1. rutile tin dioxide, +1.5% biaxial strain in the (100) plane, other dimensions held: HISS computed smallest direct gap 3.978 eV, ΔE vs. the undeformed cell 9.067 meV atom⁻¹, average in-plane stress (tensile positive) 7.985 GPa [measured: unstrained SnO2 (tetragonal, P42/mnm): band gap = 3.6 eV]
2. KIrS2 in R3m, +3% uniaxial strain along [0001]: hybrid DFT (HSE06) computed smallest direct gap 2.421 eV, ΔE vs. the undeformed cell 4.869 meV atom⁻¹, σ_uniaxial (tensile > 0) 2.562 GPa
3. Ga5AlP4Sb2 in Pmm2, +0.75% biaxial strain in the (001) plane: hybrid DFT (HSE06) computed smallest direct gap 1.059 eV, ΔE vs. the undeformed cell 1.005 meV atom⁻¹, average in-plane stress (tensile positive) 0.921 GPa
4. K2PbBr4 in C2/m: hybrid DFT (HSE06) computed smallest direct gap 3.854 eV
5. ordered Si0.4375Ge0.5625 in P3m1, +0.8% uniaxial strain along [0001]: evGW@r2SCAN computed smallest direct gap 1.123 eV
6. CdZn2Se3 in P31m: DFT (r2SCAN) computed smallest direct gap 1.475 eV
7. Rb2Li2ZnCdSe4 in C222, on the lattice of Rb2Li2MgZnSe4: evGW0@PBEsol computed smallest direct gap 3.087 eV
8. Ga2Al2P3As in R3m: AM05 computed smallest direct gap 1.463 eV
9. ScC3O6H3 in R3m: DD-RSH-CAM computed smallest direct gap 7.563 eV
10. Ga3Al3TeSe2S3 in P31m, +1% biaxial strain in the (0001) plane: HSE06+D3(BJ) computed smallest direct gap 2.192 eV, ΔE vs. the undeformed cell 1.812 meV atom⁻¹, average in-plane stress (tensile positive) 1.234 GPa
11. Mg4Te3O in P-43m: DFT (LDA) (remark: doubtful: the gap is so narrow that the bands may be crossed or inverted) computed smallest direct gap 0.322 eV
12. Mg2HgZnTe4 in Pmm2: DFT (LDA) computed smallest direct gap 1.012 eV